First-principles data

crystal, space group, method, heat of formation [eV/atom]
rhombohedral TaZrC2, R3m, DFT (r2SCAN), -0.7